Computed values

- ordered BaZr0.5Ti0.5O3 (Fm-3m, cubic): GGA-PBEsol net spin moment 0.00 μ_B/atom
- K5Pd2As2 (Cmcm, orthorhombic): r2SCAN+rVV10 net spin moment 0.00 μ_B/atom
- Na2CuAs (Cmcm): r2SCAN+rVV10 net spin moment 0.00 μ_B/atom
- Sc2Ni4CdPb (P4/mmm, tetragonal): r²SCAN net spin moment 0.00 μ_B/atom
- LiAlMo2O8 (C2, monoclinic): r²SCAN net spin moment 0.00 μ_B/atom
- kermesite (Sb2OS2): r2SCAN+D4 net spin moment 0.00 μ_B/atom
- NiCuAl2Si2 (I-42d, tetragonal): r²SCAN net spin moment 0.00 μ_B/atom
- NaAgBi2S4 (R-3m, rhombohedral): r²SCAN net spin moment 0.00 μ_B/atom
- PdGaO2 (R-3m): r2SCAN+rVV10 net spin moment 0.00 μ_B/atom
- Zn2SnS3 (Pnma, orthorhombic): r²SCAN net spin moment 0.00 μ_B/atom
- Th2Cd17 (R-3m, rhombohedral): r²SCAN net spin moment 0.00 μ_B/atom
- Bi2HgTe4 (R-3m, rhombohedral): optB88-vdW net spin moment 0.00 μ_B/atom
- CuInSi2P4 (I-4): r²SCAN net spin moment 0.00 μ_B/atom
- Cu2ZnSnS4 (Pc, monoclinic): r²SCAN net spin moment 0.00 μ_B/atom
- TiN (P63/mmc): r²SCAN net spin moment 0.00 μ_B/atom
- 3R beta-CuSCN: r2SCAN+D4 net spin moment 0.00 μ_B/atom